Al3CrGe2La3 (P-62m), (10-10) surface plane, 6.2 Å thick film | r2SCAN meta-GGA | E_vac − EF 2.71 eV
Ti3Ru (Cmcm), (010) surface, 8.8 Å film | DFT (PBEsol) | E_vac − EF 4.20 eV
AuNi2Zn, (100) film, slab thickness of about 8 Å, indexed in the ordered cell, Au atoms nearest the surface replaced with Pt | r2SCAN meta-GGA (remark: doubtful: the cells may be in different spin or electronic states, so their differences needn't come from the stated change) | E_vac − EF 4.96 eV
Al2NiPtTi2 (P-6m2), (11-20) surface plane, 4.3 Å thick film | HSE06 hybrid DFT | E_vac − EF 4.60 eV
Ti2Pd, (101) film, about 12 Å thick, with Hf for the outermost Ti | HISS | E_vac − EF 3.25 eV
PdPt2Sn6 (P-3m1), (10-10) surface plane, 7.9 Å thick film | r2SCAN meta-GGA | E_vac − EF 4.48 eV
TaNbC (P3m1), (11-20) surface, 4.7 Å film | MS-B86bl | E_vac − EF 3.29 eV
Al2Co3Mo (P4/mmm), (110) surface plane, 3.9 Å thick film | r2SCAN meta-GGA (remark: doubtful) | E_vac − EF 4.47 eV
Ni3Sn2Sb (Cmcm), (110) surface, 5.9 Å film | BEEF-vdW | E_vac − EF 4.59 eV
IrIn3 (Pnma), (100) surface, 11.2 Å film | SG4 | E_vac − EF 4.18 eV
Hf4O (Fdd2), (010) surface plane, 13.9 Å thick film | HISS | E_vac − EF 3.41 eV
Be2P4SiSn (I-4), (100) surface plane, 7.8 Å thick film | HISS | E_vac − EF 5.17 eV
CrGa2Sb2 (Ibam), (010) surface plane, 17.5 Å thick film | optB86b-vdW | E_vac − EF 4.60 eV
Mg5Sb (Cmmm), (100) surface plane, 4.4 Å thick film | PBEsol+D3(BJ) | E_vac − EF 3.93 eV
MgPtIn, (100) film, about 14 Å thick, with Sn for the outermost In | DFT (PBEsol) | E_vac − EF 4.09 eV
Al2Sr (P6/mmm), (11-20) surface plane, 6.9 Å thick film | r2SCAN meta-GGA | E_vac − EF 3.59 eV
HfCu2 (P6/mmm), (10-11) surface, 11.2 Å film | HSEsol | E_vac − EF 4.20 eV
Pd4RuSc5 (P4/mmm), (110) surface plane, 6.9 Å thick film | r2SCAN meta-GGA | E_vac − EF 3.81 eV
CaNi2In2 (C2/m), (001) surface, 9.7 Å film | DFT (PBEsol) | E_vac − EF 4.04 eV
FeIr2Ti3 (P4/mmm), (101) surface plane, 14.0 Å thick film | DFT-LDA | E_vac − EF 4.06 eV
AuCuO2 (P6_3/mmc), (10-10) surface plane, 10.3 Å thick film | HISS (remark: doubtful: this k-mesh is coarse for a metal) | E_vac − EF 6.59 eV
Ir2Ni (Pnma), (001) surface plane, 3.9 Å thick film | r2SCAN+SOC | E_vac − EF 4.63 eV
B4Mn (Pnnm), (010) surface plane, 10.7 Å thick film | r2SCAN meta-GGA (remark: doubtful) | E_vac − EF 5.84 eV
AlCu6Y2 (P-3m1), (11-20) surface plane, 10.7 Å thick film | DFT (PBEsol) | E_vac − EF 4.26 eV
AlFe5V4 (P4/mmm), (110) surface plane, 6.0 Å thick film | DFT (PBEsol) | E_vac − EF 4.81 eV
AgF2, (010) film, ~11 Å thick, outermost F replaced by Br | r2SCAN meta-GGA | E_vac − EF 6.43 eV
Mg3Pd4Ta (P4/mmm), (110) surface plane, 10.3 Å thick film | DFT (PBEsol) | E_vac − EF 4.13 eV
CeClTe (P4/nmm), (001) surface plane, 8.1 Å thick film | DFT (PBEsol) | E_vac − EF 4.75 eV
GeIn2Pd5 (Pbam), (100) surface plane, 5.6 Å thick film | v2-sregTM | E_vac − EF 4.57 eV
Hf4Ru5Y (P4/mmm), (110) surface plane, 6.9 Å thick film | DFT (PBEsol) | E_vac − EF 4.36 eV
NbPtSi (Pnma), (001) surface plane, 3.7 Å thick film | r2SCAN+rVV10 | E_vac − EF 4.27 eV
Zr3TiS8, P substituting for S (next to 1 Ti and 2 Zr) in a sheet, 1 in 24 | DFT (PBEsol) (remark: doubtful) | E_vac − EF 6.31 eV